DFT results

* Co2CuBaF8 (space group No. 2): r2SCAN+U stiffness coefficient c45 7.2 GPa, stiffness coefficient c46 0.2 GPa, stiffness coefficient c56 5.8 GPa